clean Si(001) 2×1, reaction SiCl2(g) → SiCl2* (addition to dangling bonds; the Si atom bridges the two sites) at neighbouring atoms of two dimers in one row (bare Ge and bare Ge), surface cell area 2.36 nm² | HSE06-D3(BJ)//r²SCAN+rVV10 (remark: not checked against measurements; a state with two lone dangling bonds may have a lower, spin-polarized form) | reaction energy with the separated reactants as the zero of energy, to the product -2.41 eV
the reaction CH3CCH* → CH3CC* + H* on Ru(10-11) | optB88-vdW//rev-vdW-DF2 (remark: the same calculation in rev-vdW-DF2 missed its lab check) | activation energy (Ea) relative to the adsorbed reactant state 0.50 eV | apparent activation energy relative to the gas-phase reactant -2.63 eV